With r2SCAN, we obtain for As on Ga's site next to Cu on Ga's site in zinc-blende GaAs in F-43m (charge 0) a Bader charge of one As atom 4.1 Å from the defect center of -0.57 e, a Bader charge of one As atom 4.3 Å from the defect center of -0.46 e, a mean QTAIM charge q(Ga) of 2 atoms 5.3 Å from the centre of the defect of 0.66 e and a Bader charge of one Ga atom 5.9 Å from the defect center of 0.66 e.